First-principles data

VMg3Br8 [R-3m] by r2SCAN+U+rVV10 -> E_exf per unit area 12.0 meV/Å^2, E_exf 50 meV per atom, ionisation energy of the monolayer 6.18 eV, monolayer electron affinity χ 2.81 eV, monolayer thickness between outermost atomic centers 3.01 Å
P2TeO6F2 [P-3] by r2SCAN+rVV10 -> E_exf per unit area 12.5 meV/Å^2, E_exf 26 meV per atom, ionisation energy of the monolayer 7.51 eV
ScAt3 [C2/m] by r2SCAN+rVV10 -> E_exf per unit area 13.3 meV/Å^2, E_exf 78 meV per atom, exfoliation energy E_exf referenced to a more stable stacking sequence 13.9 meV/Å^2
Ba2Sc2Si2O [I4/mmm] by r2SCAN+rVV10 -> E_exf per unit area 38.8 meV/Å^2, E_exf 109 meV per atom, ionisation energy of the monolayer 1.93 eV, monolayer electron affinity χ 1.88 eV
ThTeSeI2 [C2/m] by r2SCAN+rVV10 -> E_exf per unit area 12.9 meV/Å^2, E_exf 70 meV per atom, ionisation energy of the monolayer 5.97 eV
ScP2S6 [R3] by r2SCAN+rVV10 -> E_exf per unit area 16.6 meV/Å^2, E_exf 59 meV per atom, exfoliation energy E_exf referenced to a more stable stacking sequence 17.3 meV/Å^2, Fermi-level DOS of the isolated layer 0.70 per eV per atom, single-layer work function Φ 6.90 eV
SiTeS [P2_1/c] by r2SCAN+rVV10 -> E_exf per unit area 13.2 meV/Å^2, E_exf 57 meV per atom, ionisation energy of the monolayer 5.87 eV
FeMg3Cl8 [C2/m] by r2SCAN+U+rVV10 -> E_exf per unit area 11.7 meV/Å^2, E_exf 44 meV per atom, ionisation energy of the monolayer 7.25 eV, monolayer electron affinity χ 3.98 eV, monolayer thickness between outermost atomic centers 2.76 Å